DFT results

HSE06-D3(BJ)//r2SCAN+rVV10 gives the etch step (*O)SiF3 + Cl2(g) → *OCl + SiClF3(g) (Cl2 breaking the last Si-O back bond; once the site has reacted with 1 HF) on a-SiO2 (4.1 OH/nm²) (Si site with initial Si-F bond lengths of 1.56, 1.57 and 1.58 Å and Si-O of 1.59 Å, cleavage of the 1.59 Å bond, 1.45 nm² surface cell) (remark: not checked against measurements; one patch of a glass that a learned potential made; one site of one small amorphous model; the surface is metastable, as it has a lower form) an adsorption energy E_ads before reaction (negative = exothermic) of -0.35 eV, an energy of the separated products relative to the separated reactants of 1.53 eV, a relative energy of the adsorbed product state (separated reactants = 0) of 1.13 eV and a desorption energy of the gas-phase product of 0.40 eV.